Simulation summary

BaMnSe3 in C2/c
functional: r²SCAN+rVV10
K/G: 4.43
longitudinal elastic wave velocity (v_l): 3.18 km/s
transverse elastic wave velocity v_t: 1.32 km/s
Debye-averaged speed of sound: 1.50 km/s
T_Debye: 152 K
lower limit of lattice thermal conductivity: 0.38 W/m·K

Mg3Si9B36C in R3m
functional: r2SCAN
C11: 385 GPa
C12: 85.3 GPa
C13: 59.4 GPa
C33: 343 GPa
C44: 101 GPa
C14: -14.6 GPa